Crystal & Symmetry & System & Theory & Remark & Substitutional energy [eV] \\
\hline
NbMo4 & I4/m & Ta substituting for Nb, 1 in 5 & PET-OMAD-S (machine-learned potential) & - & -0.13 \\
tetragonal intermetallic CrPd$_{12}$Sn$_{3}$ & P4/mmm & Zn replacing Sn (Zn$_\text{Sn}$) (site 1 of 2), 1 in 6 & r2SCAN+rVV10 & doubtful: it includes the strain energy of another functional's geometry & 0.79 \\
tetragonal intermetallic Ba$_{2}$Bi & I4/mmm & Pb replacing Bi (Pb$_\text{Bi}$), 1 in 10 & BEEF-vdW & doubtful: it includes the strain energy of another functional's geometry & 0.94 \\
orthorhombic In$_{2}$AlBSb$_{4}$ & Pmm2 & Si replacing B (Si$_\text{B}$), 1 in 4 & r²SCAN & - & -1.00 \\